Relaxed structures from a DFT study of Cr on Al's site in Al7BN8 (Cm)

They can include metastable forms and reference structures, such as a clean host or a free molecule. Learned potentials proposed many of the starting structures, and made any amorphous part.

A periodic cell (Al104B15CrN120, charge +1, atomic moments summing to 1.8 μB), relaxed in r2SCAN with forces of up to 0.14 eV/Å left:
240
Lattice="9.7746 -9.1373 5.2844 -9.7746 -9.1373 -5.2844 4.8652 -9.1373 -10.5552" pbc="T T T"
N -1.721 -16.485 -13.311
Al 0.068 -22.861 -13.137
Al 0.062 -19.78 -13.119
Al -4.768 -16.758 -13.115
Al 0.064 -13.667 -13.135
N -1.892 -19.701 -13.01
N 0.802 -21.317 -12.289
N 0.619 -18.235 -12.298
N -4.223 -15.226 -12.27
N 0.842 -15.19 -12.29
Al -2.391 -15.104 -12.279
B -2.572 -18.674 -12.062
N 2.967 -21.323 -10.677
N -1.941 -18.346 -10.693
N 2.973 -15.224 -10.673
N -1.913 -12.173 -10.678
Al -0.014 -18.283 -10.573
Al -4.895 -15.227 -10.556
N -1.757 -15.236 -10.557
Al -0.014 -12.174 -10.557
N 3.145 -24.373 -10.528
Al 0.121 -21.333 -10.527
N 3.114 -18.274 -10.542
Al 0.125 -15.223 -10.545
N 3.129 -12.178 -10.531
N 0.586 -16.784 -9.65
Al -2.409 -16.724 -9.665
N 5.541 -25.91 -9.629
Al 2.493 -22.88 -9.642
N 5.499 -22.813 -9.632
N 0.598 -19.773 -9.644
Al 2.484 -19.766 -9.647
N 5.485 -19.819 -9.637
Al 2.478 -16.784 -9.65
N -4.282 -16.734 -9.645
N 5.486 -16.726 -9.636
N -4.273 -13.732 -9.641
Al -2.39 -13.735 -9.648
N 0.601 -13.677 -9.639
Al 2.483 -13.67 -9.646
N 5.49 -13.73 -9.631
N 0.607 -10.681 -9.635
Al 2.482 -10.689 -9.647
N 5.484 -10.634 -9.621
Al 4.951 -22.85 -7.854
Al 0.077 -19.812 -7.856
Al 4.948 -19.781 -7.858
Al 9.836 -19.794 -7.851
Al 4.945 -16.767 -7.86
Al 0.062 -16.743 -7.865
Al 9.838 -16.738 -7.851
Al -4.811 -13.691 -7.861
Al 0.066 -13.719 -7.861
Al 4.94 -13.714 -7.857
Al -4.809 -10.671 -7.864
Al 4.914 -10.719 -7.859
Al 0.068 -10.649 -7.859
N 3.042 -22.972 -7.797
N 7.919 -22.62 -7.79
N 7.918 -19.891 -7.799
N 3.03 -19.673 -7.804
N 3.027 -16.879 -7.807
N -1.855 -16.635 -7.821
N 7.919 -16.623 -7.797
N 7.924 -13.852 -7.8
N -1.851 -13.834 -7.805
N 3.026 -13.584 -7.801
N -6.727 -10.777 -7.796
N 3.022 -10.792 -7.798
N -1.848 -10.535 -7.802
N 3.079 -7.508 -7.796
N 0.662 -21.323 -6.993
Al 2.503 -21.321 -6.978
N 5.7 -21.31 -7.015
B 7.34 -21.284 -7.004
N 10.43 -21.3 -6.986
N 0.817 -18.275 -7.019
B 2.448 -18.276 -7.002
N 5.536 -18.272 -6.993
Al 7.377 -18.262 -6.977
N 10.594 -18.266 -7.005
N -4.065 -15.229 -7.021
B -2.438 -15.228 -7.006
N 0.65 -15.233 -7.001
Al 2.49 -15.234 -6.987
N 5.703 -15.238 -7.014
B 7.335 -15.248 -6.996
N 10.429 -15.229 -6.982
Al 7.367 -12.267 -6.95
B -7.316 -12.175 -6.999
N -4.228 -12.18 -6.993
Al -2.386 -12.183 -6.986
N 0.812 -12.185 -7.015
B 2.438 -12.191 -6.996
N 5.532 -12.207 -6.984
N 5.723 -9.215 -6.968
N -4.06 -9.137 -7.027
B -2.425 -9.141 -7.006
N 0.659 -9.139 -6.993
Al 2.496 -9.142 -6.981
N 2.978 -18.275 -5.403
N 12.76 -18.269 -5.386
N -1.908 -15.232 -5.408
N 7.866 -15.239 -5.395
N -6.79 -12.169 -5.386
N 2.971 -12.183 -5.402
N -1.902 -9.147 -5.405
N 2.983 -6.093 -5.395
N 3.141 -21.319 -5.252
Al 5.018 -21.317 -5.257
Al 0.131 -18.274 -5.259
Al 4.878 -18.276 -5.279
N 8.021 -18.273 -5.252
Al 9.896 -18.271 -5.25
Al -0.009 -15.232 -5.284
N 3.133 -15.228 -5.263
Al 5.01 -15.235 -5.258
Al 9.766 -15.236 -5.268
Al -4.89 -12.184 -5.278
N -1.757 -12.184 -5.257
Al 0.119 -12.184 -5.259
Al 4.866 -12.198 -5.268
Al -9.761 -9.143 -5.285
Al -4.712 -9.133 -5.267
Al -0.003 -9.143 -5.279
N 3.121 -9.143 -5.25
Al 0.143 -6.087 -5.259
N 8.015 -12.209 -5.236
Al 4.979 -9.154 -5.211
N -6.62 -9.13 -5.24
N 0.619 -19.82 -4.357
Al 2.499 -19.828 -4.367
N 5.498 -19.77 -4.356
Al 7.38 -19.762 -4.363
Al -2.388 -16.783 -4.368
N 5.498 -16.78 -4.36
Al 7.379 -16.789 -4.361
N 0.616 -16.726 -4.361
Al 2.496 -16.72 -4.377
Al 12.271 -16.723 -4.351
N -4.27 -13.68 -4.361
Al -2.39 -13.677 -4.371
N 0.606 -13.733 -4.364
Al 2.485 -13.738 -4.38
N 5.5 -13.689 -4.357
Al -2.392 -10.696 -4.364
N 0.605 -10.639 -4.355
Al 2.481 -10.634 -4.361
Cr -7.193 -7.552 -4.404
N -4.221 -7.579 -4.407
Al -2.348 -7.58 -4.386
N 0.609 -7.641 -4.359
Al 2.489 -7.646 -4.363
N 0.624 -4.54 -4.357
Al 2.503 -4.532 -4.361
N 10.393 -16.728 -4.346
Al 7.379 -13.701 -4.348
N 10.388 -13.74 -4.348
Al 7.369 -10.751 -4.307
N -4.289 -10.682 -4.347
N 5.491 -10.704 -4.34
Al -7.289 -10.629 -4.343
Al 0.079 -16.76 -2.585
Al 9.846 -16.766 -2.572
Al 4.966 -16.738 -2.585
Al 0.069 -13.688 -2.587
Al 4.96 -13.713 -2.583
Al 9.854 -13.7 -2.569
Al 0.068 -10.668 -2.576
Al 4.951 -10.653 -2.561
Al 0.077 -7.599 -2.578
Al 4.959 -7.624 -2.574
Al -4.728 -7.548 -2.63
Al 0.087 -4.574 -2.579
N -1.835 -16.873 -2.523
N 7.931 -16.879 -2.517
N 3.046 -16.62 -2.53
N 3.04 -13.82 -2.542
N -1.847 -13.579 -2.522
N 7.935 -13.584 -2.512
N -1.854 -10.781 -2.52
N 7.933 -10.792 -2.498
N 3.038 -10.531 -2.522
N 3.043 -7.736 -2.524
N -1.842 -7.48 -2.528
N -1.826 -4.681 -2.521
N 3.046 -4.435 -2.513
B 2.456 -15.203 -1.768
N 0.673 -18.268 -1.711
Al 2.508 -18.264 -1.715
Al -2.372 -15.23 -1.7
N 0.831 -15.222 -1.748
N 5.557 -15.223 -1.729
Al 7.398 -15.229 -1.702
N 10.611 -15.237 -1.732
B 12.24 -15.229 -1.707
B -2.428 -12.183 -1.718
N 0.659 -12.181 -1.717
Al 2.499 -12.177 -1.708
N 5.714 -12.186 -1.73
B 7.347 -12.189 -1.701
Al -2.388 -9.125 -1.712
N 0.824 -9.134 -1.738
B 2.455 -9.133 -1.718
N 5.548 -9.137 -1.713
Al 7.388 -9.136 -1.696
B -2.41 -6.065 -1.715
N 0.667 -6.088 -1.715
Al 2.507 -6.089 -1.703
Al -2.371 -3.035 -1.704
N 0.834 -3.038 -1.732
N 3.003 -15.173 -0.197
N 7.874 -12.181 -0.111
N 2.988 -9.129 -0.125
Al 0.151 -15.212 0.013
Al 4.925 -15.211 -0.011
N 8.041 -15.217 0.02
Al 0.003 -12.178 0.001
N 3.147 -12.164 0.014
Al 5.025 -12.172 0.026
Al 9.776 -12.182 0.009
Al 0.131 -9.134 0.018
Al 4.888 -9.132 0.005
N 8.029 -9.133 0.026
Al 0.006 -6.091 0.002
N 3.144 -6.09 0.022
Al 5.021 -6.092 0.024
Al 0.138 -3.049 0.021
N 5.508 -13.723 0.926
Al 7.397 -13.734 0.922
Al 2.511 -13.632 0.925
Al 2.503 -10.675 0.912
N 5.51 -10.627 0.925
Al 7.391 -10.622 0.919
Al 2.503 -7.58 0.913
N 5.507 -7.637 0.925
Al 2.504 -4.605 0.913
Al 9.856 -10.644 2.705
N 7.942 -10.525 2.764
B 7.357 -9.13 3.562

A periodic cell (Al104B15CrN120, charge -1, atomic moments summing to 3.2 μB), relaxed in r2SCAN with forces of up to 0.15 eV/Å left:
240
Lattice="9.7746 -9.1373 5.2844 -9.7746 -9.1373 -5.2844 4.8652 -9.1373 -10.5552" pbc="T T T"
Al 0.057 -22.856 -13.139
Al 0.053 -19.797 -13.132
N -1.853 -19.704 -13.065
Al 0.041 -16.785 -13.089
Al -4.81 -16.742 -13.133
Al 0.046 -13.696 -13.136
N -1.838 -16.974 -12.868
N 0.811 -21.329 -12.29
N 0.657 -18.299 -12.254
Al -2.399 -15.252 -12.287
N -4.244 -15.225 -12.263
N 0.803 -15.229 -12.289
B -2.425 -18.272 -12.217
N 2.97 -21.319 -10.679
N 2.965 -15.229 -10.678
N -1.915 -12.174 -10.672
N -1.917 -18.309 -10.606
Al -4.9 -15.229 -10.553
Al 4.864 -15.227 -10.554
Al -0.016 -12.18 -10.558
N 3.127 -24.359 -10.543
Al 0.119 -21.324 -10.533
Al -0.022 -18.286 -10.542
N 3.126 -18.273 -10.53
N -1.773 -15.219 -10.53
Al 0.099 -15.229 -10.535
N 3.126 -12.181 -10.536
N 5.453 -25.894 -9.622
Al 2.492 -22.877 -9.645
N 5.48 -22.809 -9.635
N 0.609 -19.781 -9.629
Al 2.487 -19.768 -9.645
N 5.482 -19.82 -9.635
N 0.599 -16.777 -9.637
Al 2.478 -16.783 -9.647
N -4.283 -16.725 -9.63
Al -2.4 -16.719 -9.643
N 5.485 -16.723 -9.635
N -4.287 -13.727 -9.633
Al -2.406 -13.733 -9.647
N 0.6 -13.68 -9.64
Al 2.48 -13.67 -9.65
N 5.482 -13.731 -9.636
N 0.609 -10.683 -9.64
Al 2.495 -10.685 -9.649
N 5.486 -10.631 -9.628
Al 4.953 -22.86 -7.857
Al 0.067 -19.814 -7.855
Al 4.951 -19.788 -7.855
Al 9.831 -19.808 -7.853
Al 4.95 -16.764 -7.858
Al 0.061 -16.739 -7.86
Al 9.836 -16.74 -7.853
Al -4.823 -13.689 -7.857
Al 0.064 -13.714 -7.862
Al 4.949 -13.692 -7.857
Al -4.83 -10.664 -7.856
Al 0.068 -10.642 -7.863
N 3.03 -22.969 -7.798
N 7.912 -22.695 -7.78
N 7.915 -19.914 -7.793
N 3.034 -19.675 -7.801
N 3.031 -16.877 -7.805
N -1.855 -16.622 -7.794
N 7.919 -16.629 -7.798
N -1.854 -13.826 -7.799
N 7.915 -13.843 -7.794
N 3.031 -13.577 -7.808
N -6.744 -10.79 -7.821
N 3.031 -10.781 -7.802
Al 4.955 -10.666 -7.849
N -1.849 -10.531 -7.801
N 3.03 -7.487 -7.791
N 0.654 -21.323 -6.991
Al 2.495 -21.323 -6.981
N 5.696 -21.319 -7.009
B 7.33 -21.318 -6.99
N 10.42 -21.319 -6.99
N 0.813 -18.275 -7.018
B 2.446 -18.277 -7.002
N 5.535 -18.274 -6.992
Al 7.376 -18.272 -6.978
N 10.585 -18.274 -7.01
N -4.069 -15.225 -7.016
B -2.438 -15.225 -6.997
N 0.651 -15.227 -7.001
Al 2.491 -15.226 -6.994
N 5.699 -15.23 -7.016
B 7.332 -15.232 -6.996
N 10.423 -15.229 -6.991
B -7.321 -12.177 -7.001
N -4.236 -12.176 -6.994
Al -2.396 -12.177 -6.986
N 0.813 -12.177 -7.022
B 2.446 -12.174 -7.007
N 5.536 -12.185 -6.99
Al 7.378 -12.194 -6.974
N -4.059 -9.13 -7.022
B -2.438 -9.131 -7.004
N 0.654 -9.135 -6.99
Al 2.498 -9.134 -6.979
N 5.693 -9.147 -6.987
N 2.974 -18.276 -5.411
N 12.753 -18.272 -5.398
N -1.911 -15.225 -5.399
N 7.867 -15.233 -5.397
N -6.8 -12.192 -5.402
N 2.973 -12.172 -5.417
N -1.923 -9.125 -5.397
N 2.973 -6.09 -5.394
N 3.13 -21.321 -5.256
Al 5.007 -21.318 -5.252
Al 0.124 -18.273 -5.259
Al 4.874 -18.274 -5.276
N 8.02 -18.275 -5.253
Al 9.899 -18.272 -5.252
Al -0.012 -15.225 -5.284
N 3.132 -15.225 -5.273
Al 5.009 -15.228 -5.26
Al 9.768 -15.232 -5.273
Al -4.903 -12.172 -5.277
N -1.754 -12.178 -5.263
Al 0.121 -12.175 -5.265
Al 4.873 -12.183 -5.277
N -6.609 -9.201 -5.305
Al -4.78 -9.15 -5.269
Al -9.743 -9.119 -5.276
Al -0.018 -9.13 -5.277
Al 0.115 -6.092 -5.254
N 8.017 -12.192 -5.244
N 3.126 -9.135 -5.249
Al 5.005 -9.139 -5.242
N 0.606 -19.821 -4.361
Al 2.489 -19.829 -4.369
N 5.491 -19.769 -4.352
Al 7.371 -19.761 -4.36
Al -2.39 -16.782 -4.368
N 5.499 -16.777 -4.365
Al 7.378 -16.784 -4.366
N 0.608 -16.722 -4.37
Al 2.491 -16.718 -4.382
N 10.391 -16.726 -4.353
Al 12.283 -16.716 -4.36
N -4.276 -13.676 -4.363
Al -2.395 -13.668 -4.371
N 0.605 -13.724 -4.374
Al 2.486 -13.725 -4.4
N 5.502 -13.681 -4.366
Al 7.379 -13.682 -4.362
N 10.383 -13.735 -4.352
N -4.261 -10.686 -4.352
Al -2.391 -10.69 -4.366
Al -7.269 -10.604 -4.361
N 0.607 -10.629 -4.362
Al 2.491 -10.626 -4.365
Al -2.433 -7.575 -4.365
N 0.607 -7.637 -4.356
Al 2.489 -7.643 -4.363
N 0.605 -4.544 -4.356
Al 2.489 -4.536 -4.364
N 5.485 -10.694 -4.344
Al 7.368 -10.714 -4.336
N -4.346 -7.577 -4.349
Cr -7.164 -7.489 -4.273
Al 0.079 -16.754 -2.585
Al 9.849 -16.762 -2.577
Al 4.95 -16.74 -2.588
N 3.042 -16.625 -2.562
N 3.043 -13.785 -2.588
Al 0.072 -13.685 -2.591
Al 4.955 -13.71 -2.593
Al 9.845 -13.695 -2.574
Al 0.075 -10.668 -2.582
Al 4.948 -10.649 -2.57
Al 0.063 -7.6 -2.582
Al 4.953 -7.623 -2.571
Al 0.07 -4.577 -2.577
N -1.842 -16.875 -2.528
N 7.931 -16.874 -2.523
N -1.845 -13.576 -2.53
N 7.929 -13.58 -2.515
N -1.839 -10.787 -2.523
N 7.923 -10.793 -2.499
N 3.033 -10.525 -2.518
N 3.036 -7.735 -2.518
N -1.859 -7.491 -2.527
N -1.848 -4.693 -2.523
N 3.035 -4.446 -2.522
N 0.813 -15.212 -1.764
B 2.469 -15.178 -1.759
N 0.663 -18.265 -1.721
Al 2.508 -18.256 -1.699
Al -2.373 -15.227 -1.71
N 5.554 -15.226 -1.738
Al 7.388 -15.228 -1.707
N 10.588 -15.229 -1.726
B 12.223 -15.231 -1.71
B -2.426 -12.186 -1.72
N 0.662 -12.178 -1.72
Al 2.504 -12.181 -1.705
N 5.706 -12.183 -1.73
B 7.338 -12.184 -1.708
Al -2.376 -9.146 -1.7
N 0.821 -9.132 -1.736
B 2.453 -9.133 -1.717
N 5.542 -9.136 -1.71
Al 7.383 -9.136 -1.698
B -2.436 -6.09 -1.719
N 0.657 -6.091 -1.716
Al 2.499 -6.089 -1.7
Al -2.38 -3.042 -1.705
N 0.821 -3.043 -1.736
N 3 -15.103 -0.302
N 7.866 -12.185 -0.111
N 2.981 -9.135 -0.117
Al 0.156 -15.225 0.015
Al 4.865 -15.202 -0.035
N 8.007 -15.232 0.029
Al 0.005 -12.183 -0.002
N 3.132 -12.177 0.028
Al 5.004 -12.184 0.026
Al 9.765 -12.183 0.009
Al 0.137 -9.135 0.024
Al 4.88 -9.137 0.006
N 8.021 -9.137 0.027
N 3.138 -6.092 0.026
Al 5.015 -6.088 0.026
Al 0.141 -3.038 0.025
Al 2.501 -13.709 0.908
N 5.497 -13.73 0.925
Al 7.375 -13.738 0.919
Al 2.498 -10.694 0.918
N 5.501 -10.635 0.923
Al 7.382 -10.627 0.918
Al 2.501 -7.582 0.916
N 5.502 -7.638 0.922
Al 2.5 -4.598 0.915
Al 9.853 -10.641 2.707
N 7.933 -10.535 2.759
B 7.354 -9.134 3.564

A periodic cell (Al104B15CrN120, charge -3, atomic moments summing to 3.2 μB), relaxed in r2SCAN:
240
Lattice="9.7746 -9.1373 5.2844 -9.7746 -9.1373 -5.2844 4.8652 -9.1373 -10.5552" pbc="T T T"
Al -0.048 -16.719 -13.196
Al -0.031 -13.754 -13.173
Al 0.061 -22.847 -13.143
Al 0.05 -19.772 -13.149
N -1.853 -19.744 -13.077
Al -4.786 -16.74 -13.144
N -1.878 -17.065 -12.821
Al -2.346 -15.237 -12.424
N 0.811 -21.316 -12.299
N 0.641 -18.258 -12.295
N -4.224 -15.218 -12.276
N 0.84 -15.234 -12.294
B -2.449 -18.294 -12.216
N 2.974 -21.309 -10.69
N 2.981 -15.229 -10.676
N 3.122 -24.337 -10.562
N -1.93 -18.334 -10.579
Al -0.036 -18.273 -10.585
Al -4.876 -15.224 -10.579
N -1.768 -15.21 -10.582
Al 0.1 -15.23 -10.57
Al -0.027 -12.182 -10.58
N 3.126 -12.19 -10.553
N -1.924 -12.137 -10.642
Al 0.118 -21.318 -10.542
N 3.123 -18.267 -10.549
Al 2.504 -22.869 -9.652
Al 2.486 -19.76 -9.663
N 0.596 -16.776 -9.652
Al 2.474 -16.779 -9.664
Al -2.394 -16.71 -9.688
Al -2.398 -13.731 -9.685
N 0.6 -13.681 -9.653
Al 2.479 -13.675 -9.665
N 0.611 -10.687 -9.653
Al 2.492 -10.693 -9.669
N 5.327 -25.918 -9.639
N 5.482 -22.808 -9.638
N 0.608 -19.77 -9.646
N 5.481 -19.813 -9.638
N -4.282 -16.725 -9.643
N 5.491 -16.724 -9.641
N -4.282 -13.72 -9.645
N 5.492 -13.73 -9.642
N 5.485 -10.639 -9.639
Al 4.981 -22.85 -7.86
Al 0.067 -19.813 -7.871
Al 4.944 -19.77 -7.859
Al 9.82 -19.821 -7.862
Al 4.945 -16.755 -7.865
Al 0.056 -16.738 -7.88
Al 9.836 -16.742 -7.86
Al -4.812 -13.685 -7.87
Al 0.059 -13.713 -7.881
Al 4.947 -13.694 -7.866
Al -4.829 -10.651 -7.853
Al 4.956 -10.674 -7.861
Al 0.076 -10.642 -7.877
N 3.042 -22.963 -7.802
N 7.911 -19.853 -7.796
N 3.025 -19.663 -7.813
N 3.026 -16.873 -7.819
N -1.86 -16.617 -7.814
N 7.917 -16.612 -7.803
N -1.858 -13.827 -7.816
N 7.917 -13.846 -7.799
N 3.029 -13.579 -7.821
N -6.743 -10.783 -7.814
N 3.03 -10.786 -7.817
N -1.838 -10.527 -7.807
N 3.033 -7.474 -7.772
N 7.863 -22.528 -7.706
N 0.661 -21.318 -6.999
Al 2.506 -21.321 -6.989
N 5.67 -21.278 -7
B 7.326 -21.277 -6.982
N 10.404 -21.344 -7.013
N 0.809 -18.272 -7.03
B 2.445 -18.278 -7.013
N 5.534 -18.255 -6.992
N 10.578 -18.279 -7.024
Al 7.38 -18.246 -6.975
N -4.068 -15.223 -7.025
B -2.436 -15.225 -7.016
N 0.646 -15.226 -7.014
Al 2.487 -15.226 -7.009
N 5.702 -15.227 -7.02
B 7.344 -15.225 -7.007
N 10.422 -15.226 -7.004
B -7.314 -12.164 -7.002
N -4.23 -12.174 -7.004
Al -2.389 -12.173 -7
N 0.815 -12.179 -7.034
B 2.451 -12.168 -7.019
N 5.534 -12.196 -6.992
Al 7.379 -12.203 -6.979
N 5.666 -9.173 -6.983
N -4.038 -9.134 -7.026
B -2.419 -9.134 -7.001
N 0.672 -9.139 -7.004
Al 2.516 -9.129 -6.985
N 2.972 -18.274 -5.424
N 12.736 -18.293 -5.427
N -1.915 -15.225 -5.41
N 7.878 -15.23 -5.4
N -6.795 -12.18 -5.411
N 2.976 -12.172 -5.433
N -1.865 -9.144 -5.415
N 2.989 -6.085 -5.394
N 3.128 -21.31 -5.257
Al 5.007 -21.303 -5.253
Al 0.118 -18.276 -5.271
Al 4.874 -18.261 -5.275
Al 9.913 -18.266 -5.256
Al -0.015 -15.225 -5.296
N 3.128 -15.226 -5.289
Al 5.007 -15.228 -5.26
Al 9.787 -15.231 -5.274
Al -4.9 -12.165 -5.286
N -1.75 -12.178 -5.275
Al 0.123 -12.175 -5.277
Al 4.877 -12.194 -5.277
N -6.591 -9.157 -5.289
Al -4.763 -9.132 -5.261
Al 0.017 -9.137 -5.287
Al 0.141 -6.088 -5.26
N 8.026 -18.254 -5.249
N 8.013 -12.201 -5.245
N 3.128 -9.142 -5.245
Al 5.008 -9.148 -5.245
N 0.609 -19.818 -4.368
Al 2.491 -19.821 -4.364
Al 7.374 -19.741 -4.354
Al -2.393 -16.785 -4.376
N 5.505 -16.767 -4.358
Al 7.385 -16.771 -4.356
N 0.601 -16.725 -4.386
Al 2.486 -16.721 -4.394
N 10.424 -16.723 -4.359
Al 12.348 -16.712 -4.367
N -4.277 -13.676 -4.373
Al -2.396 -13.663 -4.381
N 0.602 -13.724 -4.391
Al 2.484 -13.72 -4.417
N 5.504 -13.69 -4.357
Al 7.382 -13.689 -4.356
N 10.387 -13.725 -4.354
N -4.249 -10.694 -4.367
Al -2.383 -10.682 -4.379
Al -7.264 -10.566 -4.364
N 0.621 -10.639 -4.363
Al 2.499 -10.634 -4.361
N -4.19 -7.629 -4.38
Al -2.362 -7.589 -4.374
N 0.63 -7.638 -4.361
Al 2.51 -7.639 -4.368
N 0.629 -4.539 -4.361
Al 2.508 -4.533 -4.369
N 5.487 -19.753 -4.349
N 5.478 -10.705 -4.339
Al 7.365 -10.726 -4.329
Cr -7.136 -7.346 -4.2
Al 0.072 -16.759 -2.594
Al 9.87 -16.757 -2.585
Al 4.951 -16.733 -2.568
N 3.042 -16.644 -2.596
N 3.037 -13.768 -2.627
Al 0.066 -13.685 -2.603
Al 4.947 -13.734 -2.569
Al 9.847 -13.696 -2.576
Al 0.078 -10.671 -2.583
Al 4.948 -10.662 -2.564
Al 0.088 -7.599 -2.583
Al 4.965 -7.624 -2.585
Al 0.08 -4.577 -2.586
N -1.85 -16.878 -2.54
N 7.948 -16.867 -2.521
N -1.85 -13.567 -2.545
N 7.929 -13.588 -2.513
N -1.834 -10.776 -2.534
N 7.923 -10.803 -2.499
N 3.036 -10.533 -2.509
N 3.05 -7.736 -2.521
N -1.811 -7.489 -2.527
N -1.825 -4.695 -2.533
N 3.049 -4.445 -2.526
N 0.788 -15.215 -1.795
B 2.45 -15.177 -1.784
N 0.66 -18.27 -1.734
Al 2.508 -18.234 -1.675
Al -2.372 -15.221 -1.718
N 5.541 -15.235 -1.689
Al 7.375 -15.234 -1.684
N 10.601 -15.222 -1.731
B 12.237 -15.235 -1.718
B -2.427 -12.172 -1.73
N 0.66 -12.182 -1.725
Al 2.505 -12.205 -1.687
N 5.708 -12.189 -1.729
B 7.34 -12.191 -1.703
Al -2.397 -9.121 -1.724
N 0.832 -9.135 -1.742
B 2.46 -9.145 -1.718
N 5.544 -9.139 -1.719
Al 7.385 -9.137 -1.715
B -2.43 -6.094 -1.732
N 0.676 -6.087 -1.719
Al 2.514 -6.087 -1.708
Al -2.398 -3.061 -1.724
N 0.827 -3.043 -1.746
N 2.969 -15.09 -0.395
N 7.88 -12.188 -0.117
N 2.985 -9.139 -0.123
Al 0.018 -18.264 -0.004
Al 0.171 -15.232 0.01
N 8.051 -15.226 0.027
Al 0.018 -12.19 0.001
N 3.127 -12.201 0.046
Al 4.996 -12.202 0.029
Al 9.773 -12.185 0.003
Al 0.134 -9.136 0.013
Al 4.881 -9.144 -0.001
N 8.015 -9.139 0.015
Al 0.006 -6.088 -0.005
N 3.141 -6.09 0.021
Al 5.017 -6.087 0.017
Al 0.143 -3.039 0.014
Al 4.794 -15.261 0.074
N 5.517 -13.723 0.912
Al 7.372 -13.748 0.915
Al 2.5 -10.71 0.923
N 5.501 -10.637 0.912
Al 7.379 -10.638 0.907
Al 2.505 -7.584 0.908
N 5.499 -7.639 0.911
Al 2.507 -4.587 0.907
Al 2.539 -13.798 0.969
Al 9.849 -10.642 2.701
N 7.929 -10.545 2.745
B 7.345 -9.147 3.558
